Formula  Symmetry  Case  Method  Result
Tb2Mg3Co2  Cmmm, #65  -  r²SCAN  formation energy -0.10 eV/atom
Ba2S3  P2_1/c, #14  -  a fit to the RPA's screening (on r2SCAN's bands)  inverse range of the screening 1.21 Å⁻¹
Cs2Mg3SnP4  Ibam, #72  -  r²SCAN  net magnetic moment 0.00 μB/atom
ThCr2Si2  I4/mmm, #139  -  r²SCAN  formation energy -0.57 eV/atom
GdAuTe2  C2/m  -  r²SCAN  formation energy -0.97 eV/atom
CuGa5Te8  P-42m  -  r2SCAN+rVV10  lattice thermal conductivity in its best direction at 300 K by the Boltzmann equation in r2SCAN 5.10 W/(m K)
Mo3Te4  R-3  (2-1-13) surface  r²SCAN  surface energy 0.36 J/m2
RbInBr4  Pnna  -  HSE06  calculated least direct gap 4.31 eV; density 3.45 g/cm³; energy above competing phases -32 meV/atom
SrLu2O4  Pnma  -  HSE06  calculated least direct gap 5.30 eV
scheelite-type CaZnF4  -  -  GGA-PBEsol  density 3.98 g/cm³; energy above competing phases 10 meV/atom
Au3Tl2Te2  I213  -  r2SCAN+rVV10, from the Fermi surface  mean plasma frequency 3.22 eV
melilite-type strontium magnesium disilicate  -  temperature: 300, mass of: Sr, mass: 124.9  Boltzmann equation in r2SCAN, with Sr's mass set to 124.9  share of the lattice thermal conductivity that is tunnelling between modes at 300 K by the Boltzmann equation in r2SCAN, with one element's mass changed 17.46 %; share of the heat-carrying phonons' scattering that is by four-phonon collisions at 300 K by the Boltzmann equation in r2SCAN, with one element's mass changed 9.2 %; free path beyond which half of the heat is carried at 300 K by the Boltzmann equation in r2SCAN, with one element's mass changed 29.6 nm; lattice thermal conductivity along a at 300 K by the Boltzmann equation in r2SCAN, with one element's mass changed 2.86 W/(m K); lattice thermal conductivity along b at 300 K by the Boltzmann equation in r2SCAN, with one element's mass changed 2.86 W/(m K); lattice thermal conductivity along c at 300 K by the Boltzmann equation in r2SCAN, with one element's mass changed 1.93 W/(m K)
cubic perovskite BaNbO3  -  -  GGA-PBEsol  phonon-limited resistivity at 300 K 8.6 μΩ cm
strontium aluminum niobate (Sr2AlNbO6)  Fm-3m, #225  -  HSE06  lattice thermal conductivity along a at 300 K by the Boltzmann equation in HSE06 8.68 W/(m K); lattice thermal conductivity along b at 300 K by the Boltzmann equation in HSE06 8.68 W/(m K); lattice thermal conductivity along c at 300 K by the Boltzmann equation in HSE06 8.68 W/(m K); free path beyond which half of the heat is carried at 300 K by the Boltzmann equation in HSE06 6.5 nm; mean lattice thermal conductivity with one isotope of each element at 300 K by the Boltzmann equation in HSE06 8.71 W/(m K); share of the heat-carrying phonons' scattering that is by four-phonon collisions at 300 K by the Boltzmann equation in HSE06 18.1 %
terbium(III) telluride (Tb2Te3)  Fddd, #70  -  Boltzmann equation in r2SCAN  share of the lattice thermal conductivity that is tunnelling between modes at 300 K by the Boltzmann equation in r2SCAN 6.94 %; ratio of the best direction's lattice thermal conductivity to the worst's at 300 K by the Boltzmann equation in r2SCAN 1.11; lattice thermal conductivity in its worst direction at 300 K by the Boltzmann equation in r2SCAN 2.07 W/(m K); mean width of the phonons, as a share of their frequency, in r2SCAN at 300 K 1.2 %; mean lattice thermal conductivity at 300 K by the Boltzmann equation in r2SCAN 2.15 W/(m K)
Bi4Te2Se  R-3m, #166  -  LDA  calculated band gap 0.00 eV
MoSi2-type Hf2Cu  I4/mmm  (110) surface  r²SCAN  surface energy 2.09 J/m2
LiZnGaSe3  Cm, #8  -  r2SCAN+rVV10  net magnetic moment 0.00 μB/atom
Sr2InF7  P2_1/c, #14  -  TASK  calculated excess of the least direct gap over the band gap in TASK 0.01 eV
antiperovskite Y3TlC  -  (110) surface  r²SCAN  surface energy 1.34 J/m2
Ba3Lu2O5Te  P4/mmm, #123  -  MPB, on r2SCAN with the gap of HSE06  shortest wavelength at which a waveguide's dispersion is anomalous 719 nm
Ge3Te4  R-3m, #166  temperature: 300  Boltzmann equation in the hybrid HSE06+D3  mean width of the phonons, as a share of their frequency, at 300 K by the Boltzmann equation in HSE06 1.83 %; share of the lattice thermal conductivity that is tunnelling between modes at 300 K by the Boltzmann equation in HSE06 6.83 %
lithium hexafluoroplumbate (Li2PbF6)  P-31m, #162  -  PBE0  volume 11.5 Å³/atom
Hf3SnO8  P-1  temperature: 300  r²SCAN  lattice thermal conductivity in its best direction at 300 K by the Boltzmann equation in r2SCAN 6.87 W/(m K); mean lattice thermal conductivity with one isotope of each element at 300 K by the Boltzmann equation in r2SCAN 5.94 W/(m K); share of the heat-carrying phonons' scattering that is by four-phonon collisions at 300 K by the Boltzmann equation in r2SCAN 4.0 %; free path beyond which half of the heat is carried at 300 K by the Boltzmann equation in r2SCAN 39.9 nm; lattice thermal conductivity along a at 300 K by the Boltzmann equation in r2SCAN 5.77 W/(m K); lattice thermal conductivity along b at 300 K by the Boltzmann equation in r2SCAN 6.77 W/(m K)
Y2GaGe2  Immm, #71  -  optB86b-vdW  formation energy -0.79 eV/atom
Rb3InSb2  Ibam, #72  -  r²SCAN  density 3.87 g/cm³; energy above competing phases -15 meV/atom; cohesive energy 2.20 eV/atom
NaMn2Ge2  I4/mmm, #139  -  r²SCAN  largest atomic moment 3.75 μB; magnetisation 0.00 T; size of the spin polarisation at Fermi level 0.00 %; lead of parallel spins over the best other order -165 meV per magnetic atom
Sr3Ga2N4  Pnna, #52  -  PBEsol-1/2  excess of the least direct gap over the band gap in PBEsol-1/2 0.04 eV
Au4SiO4  P4_2/n, #86  -  r²SCAN  net magnetic moment 0.00 μB/atom
MgZnO2  Pna2_1, #33  -  HSE06  formation energy -2.13 eV/atom
palladium selenate (PdSeO4)  C2/c, #15  -  r2SCAN+U  volume 15.4 Å³/atom
AlSiCN  Pmn2_1, #31  -  r²SCAN  density 3.24 g/cm³; energy above competing phases 53 meV/atom; cohesive energy 6.08 eV/atom